First-principles data

With RPBE on r2SCAN+rVV10 geometries, we obtain for single Sc atom on free-standing ML 1T-PtSe$_{2}$ with a top-bottom Se vacancy pair at the shortest possible separation (remark: not checked against measurements; may not be converged; leaving the opening costs more; a lower state that displaces an atom of the sheet isn't counted) a ΔE‡ for passage through the sheet from the most stable site of 0.55 eV.
Calculations on single Sc atom on freestanding monolayer 1H-MoSe$_{2}$ with an O_Se substitutional defect in the upper face with HSE06+rVV10 on r2SCAN+rVV10 geometries (remark: not checked against measurements) yield a ΔE‡ for passage through the sheet from the most stable site of 2.83 eV.
Calculations on one strontium atom on an unsupported 1H-MoS$_{2}$ monolayer with two neighbouring columns of sulfur removed with rev-vdW-DF2 on r2SCAN+rVV10 geometries (remark: not checked against measurements; assumes that the spin changes freely; a lower state that displaces an atom of the sheet isn't counted) yield a ΔE‡ for passage through the sheet from the most stable site of 4.74 eV.
Calculations on lone Au atom on a substrate-free pristine 1T-ZrS$_{2}$ single layer with r2SCAN+rVV10 (remark: not checked against measurements) yield a ΔE‡ for passage through the sheet from the most stable site of 2.21 eV.
Calculations on one Re atom on free-standing pristine monolayer 1T-SnS2 with r2SCAN+rVV10 (remark: not checked against measurements; a lower state that displaces an atom of the sheet isn't counted) yield a ΔE‡ for passage through the sheet from the most stable site of 1.97 eV.
With RPBE on r2SCAN+rVV10 geometries, we obtain for single Re atom on free-standing monolayer 1H-MoTe$_{2}$ with a single Mo vacancy (remark: not checked against measurements; leaving the opening costs more) a ΔE‡ for passage through the sheet from the most stable site of 5.77 eV.
With rev-vdW-DF2, we obtain for one Re atom on free-standing monolayer 1H-NbS2 with one S vacancy in the upper face (remark: not checked against measurements) a ΔE‡ for passage through the sheet from the most stable site of 1.75 eV.
Calculations on one Zr atom on free-standing monolayer 1T-SnS2 with one S vacancy in the upper face with rev-vdW-DF2 on r2SCAN+rVV10 geometries (remark: not checked against measurements; may not be converged; the highest hop lies on one face, not in the crossing; a lower state that displaces an atom of the sheet isn't counted) yield a ΔE‡ for passage through the sheet from the most stable site of 2.64 eV.
With HSE06+rVV10 on r2SCAN+rVV10 geometries, we obtain for Hf/1H-MoTe$_{2}$ free-standing monolayer with one Te2 double vacancy, both Te atoms of a column removed (one Hf atom) (remark: not checked against measurements; the saddle is unconfirmed; leaving the opening costs more; at its deepest site the atom has taken the place of one Mo, which it pushed off) a ΔE‡ for passage through the sheet from the most stable site of 1.60 eV.
Calculations on single Re atom on free-standing ML 1T-TiS$_{2}$ with a top-bottom S vacancy pair at the shortest possible separation with RPBE on r2SCAN+rVV10 geometries (remark: not checked against measurements; the empty opening is metastable; assumes that the spin changes freely; a lower state that displaces an atom of the sheet isn't counted) yield a ΔE‡ for passage through the sheet from the most stable site of 1.47 eV.
Calculations on one Pb atom on free-standing monolayer 1T-SnS2 with two S vacancies, one in each face and as close as they can be with rev-vdW-DF2 on r2SCAN+rVV10 geometries (remark: not checked against measurements) yield a ΔE‡ for passage through the sheet from the most stable site of 1.65 eV.
With HSE06+rVV10 on r2SCAN+rVV10 geometries, we obtain for single Pb atom on free-standing monolayer 1H-MoTe$_{2}$ with a single Mo vacancy (remark: not checked against measurements; leaving the opening costs more) a ΔE‡ for passage through the sheet from the most stable site of 1.71 eV.